Calculated properties

Calculations on Ca$_{3}$Ag$_{3}$SbP$_{2}$ [No. 174] with PET-MAD-S 1.6 (machine-learned potential) yield a mean atomic volume of 21.5 Å³ per atom.
With PBEsol, we obtain for La$_{2}$FeIr$_{4}$Ga$_{3}$ [No. 115] (remark: not the ground state) a net magnetic moment μ of 0.33 μB/atom.